compound	system	theory	remark	activation barrier from the separately adsorbed reactants [eV]
reaction CHCHCHC(CH)CHC* + O* → CCHCHC(CH)CHC* + OH* on the Rh(111) surface	-	rev-vdW-DF2	this method missed its lab check	1.46
the reaction Ru(C6H6)(chd)* + O* → Ru(cyclo[CCHCHCHCHCH])(chd)* + OH* on Ru(0001) precovered with 5.0 O per nm²	1.59 nm² cell, chd: 1,3-cyclohexadiene	r2SCAN+rVV10//rev-vdW-DF2	the same calculation in rev-vdW-DF2 missed its lab check on clean surfaces' barriers; the barrier may be too high, as the path starts above the reactants' lowest state; a lower path, on which other bonds change too, may exist	1.88
reaction MoO2(CH3)F* + H* → MoO2F* + CH4* on the Mo(110) surface	-	rev-vdW-DF2	this method missed its lab check; the saddle is only one stage's, and another may be higher; DFT didn't follow the whole path	0.75
the reaction Ir(MeCp)(cod)* + O* → Ir(MeCp)* + cyclo[CH(O)CH2CH2CHCHCH2CH2CH]* on Ir(111)	cod: 1,5-cyclooctadiene	r2SCAN+rVV10//rev-vdW-DF2	the same calculation in rev-vdW-DF2 missed its lab check; the path may rise further; only an estimate, as no saddle converged	1.90